First-principles data

We ran RPBE//rev-vdW-DF2 on the NH3 adsorbate on Rh(211) with an existing adlayer of 1.7 C5H4Me per nm² (simulation cell of 1.78 nm² in the surface plane) (remark: the same calculation in rev-vdW-DF2 missed its lab check on clean surfaces; the layer has a lower arrangement that the search missed) and found that its chemisorption or physisorption energy (negative if bound) is -0.54 eV. When ZrCl4 adsorbed on bare Ag(111) (coverage 0.87 per nm², intact) is calculated with vdW-DF2 (remark: the same calculation in r2SCAN+rVV10 missed its lab check), the E_slab+ads − E_slab − E_ads,free is -0.39 eV. We ran ωB97M-V//r²SCAN+rVV10 on adsorbed O2 on rutile GeO2(110) after fluorination to 5.6 terminal plus 5.6 bridging F per nm² (undissociated, 0.93 molecules/nm²) (remark: not checked against measurements; depends on the slab's thickness) and found that its E_slab+ads − E_slab − E_ads,free is -0.12 eV. We ran optB88-vdW//rev-vdW-DF2 on Al(N(CH3)2)3 adsorbed on Al/Ni-terminated NiAl(110) precovered with 3.0 (Cp) per nm² (simulation cell of 1.64 nm² in the surface plane) (remark: the same calculation in rev-vdW-DF2 missed its lab check on clean surfaces) and found that its chemisorption or physisorption energy (negative if bound) is -1.07 eV. When Ta(CH3)3Cl2/Al3Ta(110) (Al termination, CH3CH(CH2)CH3 precoverage 3.6 nm⁻²) (simulation cell of 1.4 nm² in the surface plane) is calculated with optB88-vdW//rev-vdW-DF2 (remark: the same calculation in rev-vdW-DF2 missed its lab check on clean surfaces), the chemisorption or physisorption energy (negative if bound) is -0.70 eV. We ran rev-vdW-DF2 on HCHO_ad on the molybdenum (110) facet already bearing Cp ligands at a surface density of 2.3 nm⁻² (simulation cell of 1.75 nm² in the surface plane) (remark: this method missed its lab check on clean surfaces) and found that its chemisorption or physisorption energy (negative if bound) is -2.35 eV. We ran RPBE on H2O2 adsorbed on bare Ni(111) (coverage 1.20 per nm², intact) (remark: the same calculation in r2SCAN+rVV10 missed its lab check; at best metastable, as a reacted form is lower in r2SCAN+rVV10) and found that its E_slab+ads − E_slab − E_ads,free is -0.10 eV. When SiMe3Cl adsorbed on GaN(0001), with H on three in four of the top Ga atoms (undissociated, 0.95 molecules/nm²) is calculated with RPBE-D3//r²SCAN+rVV10 (remark: not checked against measurements; the slab has an unscreened polarization field; at best metastable, as a reacted form is lower in r2SCAN+rVV10; a bond of the surface opens), the E_slab+ads − E_slab − E_ads,free is -0.82 eV.